First-principles data

According to PBEsol on r2SCAN+rVV10 geometries, a perovskite cell of 8 SrTiO3 units with 4 of its strontium atoms replaced by barium (one quasi-random cell, (001) film clamped to the lattice of SrVO3, space group P42mc, pseudocubic axes a ≤ b) (remark: this method missed its lab check; for one orientation of the dopants) has an optical permittivity along a of 6.03, an optical permittivity along b of 6.03 and an optical permittivity along c of 5.09.